Computed values

Crystal  Space group  System  Functional  Result
wurtzite MnSe  -  -  r2SCAN+rVV10  magnetic moment 0.00 μB/atom
Fe4Ge3Hf2Nb2Si4  I4/mmm, #139  -  r²SCAN  density 8.56 g/cm³; energy above competing phases 17 meV/atom; cohesive energy 5.46 eV/atom; states at Fermi level 0.33 per eV per atom
CaF2P2Pt3  Pc, #7  -  r²SCAN  formation energy -1.58 eV/atom
Ga2GeMnRu2  P4mm, #99  -  r²SCAN  largest atomic moment 3.57 μB; magnetisation 0.00 T; size of the spin polarisation at Fermi level 0.00 %; lead of parallel spins over the best other order -90 meV per magnetic atom
MnPd4Ag  P4/mmm  -  r²SCAN  formation energy -0.26 eV/atom
N3TiV2  Immm, #71  double counting: following, bands: r2scan, kelvin: 600  r2SCAN+DMFT at 600 K  magnetic ions' share of the states at the poorer edge of the gap by DMFT, taken as 0 if there is no gap or a wide band sets it 0.00 %
Se7Ti3  P-1, #2  element: Mg  the filling of voids (a learned potential's choice of filling)  Mg atoms taken up per formula unit 0.5
Cr7Ge  C2/m  -  r²SCAN  energy above competing phases 20 meV/atom; states at Fermi level 0.44 per eV per atom